Computed values

When barium calcium chromium fluoride (BaCaCrF₇) [P2/c] is calculated with r2SCAN+U, the rms vibrational amplitude of barium along a single axis at T = 298 K is 0.099 Å, the rms vibrational amplitude of calcium along a single axis at T = 298 K is 0.087 Å, the rms vibrational amplitude of chromium along a single axis at T = 298 K is 0.080 Å and the rms vibrational amplitude of fluorine along a single axis at T = 298 K is 0.117 Å.